compound & space group & system & functional & remark & result \\
\hline
TiN(111), with a full layer of O in the places of the next N, and H on one O in three & - & reaction O-H* + MoCl5 → O-MoCl4* + HCl at a full inhibitor layer of trimethoxy(propyl)silane (bound by Si(nPr)(OMe)3 + H* → SiC5H13O2* + CH4O; 1.8 per nm²), 1.62 nm² cell, gas at 10 Pa & transition-state theory on r2SCAN+rVV10 & not checked against measurements; each molecule is taken to wait as the bound ion; from a constrained structure, not a true saddle; with estimated vibrations & log10 of the reverse rate constant in s⁻¹ (400 °C) 13.1; log10 of the reaction probability per collision (400 °C) 0.0 \\
clean (11-20) surface of AlN & - & reaction Sc (adatom) + Al (top layer) → Sc (top layer) + Al (adatom) (incorporation of an adatom), cell cross-section 1.07 nm² parallel to the surface & RPBE//r2SCAN+rVV10 & not checked against measurements; includes a rearrangement of the surface & incorporation energy (negative if favourable) -1.48 eV \\
polar orthorhombic (Pca21) HfO2 with Sr on 3.12% of the cation sites and compensating vacancies on 1.56% of the O sites & - & (001) film at -3% biaxial strain, one quasi-random Hf31SrO63 cell, uniform polarization reversal with oxygen crossing the cation planes, through Pbcm & HSE06 on r2SCAN+rVV10 geometries & - & computed band gap (at the transition state) 5.0 eV \\
antipolar orthorhombic (Pbca) HfO2 with La on 12.5% of the cation sites and F on 6.25% of the anion sites & - & stress-free, one quasi-random Hf28La4O60F4 cell & r2SCAN+rVV10 & - & mean Bader charge of La 2.17 e; mean Bader charge of Hf 2.73 e; mean Bader charge of O -1.36 e; mean Bader charge of F -0.81 e \\
β-phase Ga2O3 (C2/m) at a doping level of 1.6×10²¹ cm⁻³ (I substituting for 2.78% of the O atoms) & - & periodic array of neutral dopants, site beside 3 Ga (1 of them tetrahedral), at the undoped r2SCAN lattice, no spin-orbit coupling & DFT-r2SCAN & the same calculation in HSE06 missed its lab check; forms that distort the whole host were lower & computed change in the band gap (undoped host with as many electrons in jellium) -0.020 eV; rise of the absorption edge (undoped host with as many electrons in jellium) 1.356 eV; optical effective mass (undoped host with as many electrons in jellium) 0.483 m_e; unscreened plasma energy (undoped host with as many electrons in jellium) 2.13 eV \\
InGaZnO4 with an amorphous structure & - & O atom (bonded to 3 In and 1 Ga at 1.88 to 2.54 Å), melt-quench model no. 2, without defects & DFT-r2SCAN & such values missed their lab check; a learned potential made the glass & quadrupole coupling C_Q of ¹⁷O 3.67 MHz; field-gradient asymmetry η 0.67 \\
the reactant complex of the gas-phase ligand exchange Pt(acac)2 + Al(CH3)3 → Pt(acac)(CH3) + Al(acac)(CH3)2 & - & singlet; acac: acetylacetonate & ωB97X-D3(BJ) & - & entropy at 298 K and 1 bar relative to the separated reactants -174.7 J/(mol K); total Hirshfeld charge on the first reactant's atoms 0.36 e \\
a-InGaZnO (In:Ga:Zn = 2:1:2) & - & Zn atom (bonded to 4 O at 1.88 to 2.12 Å), melt-quench model no. 2, without defects & LAK on r2SCAN geometries & such values missed their lab check; a learned potential made the glass & quadrupole coupling C_Q of ⁶⁷Zn 31.6 MHz \\
AlN(10-10), with one F on each top Al and one H on each top N & - & etch step *AlF + HF(g) → *AlF-F + H (on 1 N) (HF splitting its H-F bond), 0.93 nm² cell & r2SCAN+rVV10 & not checked against measurements & adsorption energy before reaction (negative if bound) -0.57 eV; reaction energy (from the separated reactants to the product) -0.03 eV \\
IrSi & Pnma & interstitial N atom (N_i), in equilibrium with N2 at 1 bar, compound phases excluded & RPBE on rescaled r2SCAN geometries & not checked against measurements & log10 of the solubility in N atoms per host atom (100 °C) -33.7; log10 of the solubility in N atoms per host atom (400 °C) -20.9; log10 of the solubility in N atoms per host atom (800 °C) -14.9 \\
yttrium-doped Hf0.5Zr0.5O2 in the polar Pca2_1 phase, Y on 6.25% of cation sites with compensating V_O on 1.56% of O sites & - & (001) film, in-plane biaxial strain -3%, a single quasi-random Hf15Zr15Y2O63 configuration & DFT-r2SCAN & not checked against measurements & lattice constant a 5.120 Å; lattice constant b 4.915 Å; lattice constant c 5.211 Å \\
Cu2O(100) with 5.6 bridging OH/nm² (model of native copper oxide) & - & reaction [C4H9O3P]H* + MoCl5 → [C4H9O3P]MoCl4* + HCl at a full inhibitor layer of butylphosphonic acid (bound by BuPO3H2 + OH* → PC4H10O3* + H2O; 5.6 per nm²), less one molecule per cell,, cell footprint 1.43 nm² & HSE06-D3(BJ)//r2SCAN+rVV10 & not checked against measurements; from a constrained structure, not a true saddle; the reference layer relaxed to a lower form; the true top may be higher & transition-state energy (relative to the separated reactants) 0.59 eV \\
NH3(ads) → NH2(ads) + H(ads) on Mo(110) at a Br precoverage of 6.2 nm⁻² & - & 1.12 nm² of surface per periodic cell & harmonic transition-state theory on RPBE//rev-vdW-DF2 & - & log10 of the forward rate constant in s⁻¹ (200 °C) 2.3; log10 of the forward rate constant in s⁻¹ (300 °C) 4.1; log10 of the forward rate constant in s⁻¹ (400 °C) 5.3; log10 of the backward rate constant in s⁻¹ (300 °C, per site at unit coverages) 0.0 \\
amorphous Ga-Zn-O with Ga:Zn = 1:5 & - & O atom (neighbours Ga at 1.82 Å (which has 4 O), Zn at 1.95 Å (3 O), Zn at 1.99 Å (4 O); 2.47 Å from the defect) at an O vacancy (charge +1; the missing O was bonded to 1 Ga and 3 Zn; nearest metals Zn at 1.4 Å, Zn at 2.1 Å, Zn at 2.2 Å, Ga at 2.3 Å and Zn at 3.4 Å) & DFT-r2SCAN & a learned potential made the glass; this form is never the stable one in HSE06 & net s spin on the atom (in its PAW sphere) 0.003 electrons; net p spin on the atom (in its PAW sphere) 0.036 electrons \\
dissociation of SiHFI2 into SiFI2 and H in the gas phase & - & - & PBE0-D3(BJ)//ωB97X-D3(BJ) & not checked against measurements & bond dissociation energy at 0 K 3.51 eV \\
(0001)-oriented 4H-SiC whose topmost Si atoms each carry one OH & - & bis(ethylcyclopentadienyl)ruthenium adsorbed, cell footprint 0.98 nm² & r2SCAN+rVV10 & not checked against measurements; on the hexagonally stacked one of this polytype's two terraces & molecular adsorption energy (negative if bound) -0.79 eV \\
cubic AlP & - & Ge replacing P (GeP), defect charge -1, concentration 1e20 cm⁻³, carrier-phonon scattering not included & r2SCAN + T-matrix and Boltzmann transport & this method missed its lab check on dopants that give free carriers; the defect's scattering is probably a little low & lattice thermal conductivity at 300 K (with only the defect's force-constant change) 88.1 W/(m K) \\
H interstitial in 1:2:1 (In:Ga:Zn) amorphous In-Ga-Zn oxide & - & site mean & DFT-r2SCAN & a learned potential made the glass; not checked against measurements; some of its traps are shallow in r2SCAN, and may ionise in a larger cell & energy as a hydroxyl beside two trapped electrons less that as a hydride (charge -1) -0.22 eV \\
single vacancy at the (110) surface of face-centered cubic rhodium & - & bulk-truncated surface & DFT-PBEsol & the same calculation in r2SCAN missed its lab check on pure metals' adatoms & migration barrier (along [-110]) 1.29 eV; activation energy of diffusion, formation plus migration (along [-110]) 1.86 eV; migration barrier (across [-110]) 1.65 eV; activation energy of diffusion, formation plus migration (across [-110]) 2.22 eV \\
Ru2Al3 & I4/mmm & at stoichiometry & r2SCAN + transition-state theory with r2SCAN vibrations & this method missed its lab check on diffusion in compounds; uses lower magnetic states in which it wasn't relaxed; a lower path may exist & Arrhenius activation energy at 300 °C of the net-transport (not tracer) diffusivity of Al (in the basal plane) 3.25 eV; log10 of the net-transport (not tracer) diffusivity of Al in cm²/s at 100 °C (in the basal plane) -45.2; log10 of the net-transport (not tracer) diffusivity of Al in cm²/s at 300 °C (in the basal plane) -29.9; log10 of the net-transport (not tracer) diffusivity of Al in cm²/s at 400 °C (in the basal plane) -25.7; prefactor of the net-transport (not tracer) diffusivity of Al (in the basal plane) 0.05 cm²/s; activation volume of the net-transport (not tracer) diffusivity of Al (in the basal plane) 0.60 atomic volumes \\
alpha-quartz SiO2 & - & C replacing Si adjacent to S replacing O (CSi–SO), charge +1, C1 symmetry, local vibrational mode: the highest of 2, mainly a stretch of O-C & RPBE at r2SCAN's lattice & its lab check passed, but had no case like this & harmonic wavenumber 1428 cm-1 \\
adsorbed Ta(NH2)I species on the N-terminated (10-11) facet of ε-phase TaN & - & - & rev-vdW-DF2 & - & net Bader charge on the adsorbate 0.46 e; work function change on adsorption (one adsorbate per 1.12 nm²) 0.15 eV; highest harmonic wavenumber of the adsorbate 3416 cm-1 \\
missing oxygen atom in amorphous Ga-Zn oxide with an Ga-to-Zn atomic ratio of 5:1 & - & number of atoms: 174, sample index: 7 & DFT-HSE06 & a learned potential made the glass; not checked against measurements; the RPA puts such levels lower in energy & transition level below conduction band (+2/0, between each charge's most stable site) 0.37 eV \\
w-AlN:La with La at 25% of cation sites & - & cell relaxed to zero stress, single Al36La12N48 SQS, lowest-energy polarization inversion path found with no imposed uniformity, 48 f.u. & DFT-PBEsol & not checked against measurements & switching barrier 47.3 meV per formula unit \\